WMoTe4 (space group P-6m2), neutral Te vacancy (next to 3 W), 24-atom cell, from the pure elements by optB88-vdW (remark: doubtful: it includes the strain energy of another functional's geometry) -> formation energy 2.37 eV
PaC₂, (001)-oriented film, about 9 Å thick by DFT (r2SCAN) -> density of states within about 0.2 eV of the Fermi level 0.698 states/eV per atom
(110)-oriented NbTi₂N₃ surface (space group I4/mmm), 6.4 Å film by DFT-PBEsol -> density of states within about 0.2 eV of the Fermi level 0.468 states/eV per atom
ordered In₀.₆₂₅Al₀.₃₇₅P (space group R3m), V_{In} (q = 0) (site 5 of 5), 48-atom cell by DFT-PBEsol -> mean outward shift of the defect site's first shell of neighbours -0.268 Å, largest shift of a host atom 0.359 Å